Calculations on an O vacancy near the SiO2 interface on the polar faces of 4H-SiC (model 3) (depth 3.8 Å from interface 1 into amorphous SiO2, 4H-SiC Si face (0001), site bonded to 2 Si) with HSE06 (remark: one site in one model; shallow levels aren't counted; includes a wider rearrangement of the stack; its rebonding leaves an atom further out short of a bond) yield a trap charge state in equilibrium with EF at Ev of 4H-SiC of 2 e and a thermodynamically stable charge state with the Fermi level at the 4H-SiC CBM of 0.00 e.